- SrNi2Zn [R3m, #160]: r²SCAN orbital-resolved DOS at E_F for Sr 4d (eV⁻¹ per Sr atom) 0.36, orbital-resolved DOS at E_F for Ni 3d (eV⁻¹ per Ni atom) 0.98, orbital-resolved DOS at E_F for Zn 3d (eV⁻¹ per Zn atom) 0.015
- ScCoCuIn [F-43m, #216]: r²SCAN orbital-resolved DOS at E_F for Sc 3d (eV⁻¹ per Sc atom) 0.69, orbital-resolved DOS at E_F for Co 3d (eV⁻¹ per Co atom) 0.34, orbital-resolved DOS at E_F for Cu 3d (eV⁻¹ per Cu atom) 0.11, orbital-resolved DOS at E_F for In 5s (eV⁻¹ per In atom) 0.016, orbital-resolved DOS at E_F for In 5p (eV⁻¹ per In atom) 0.33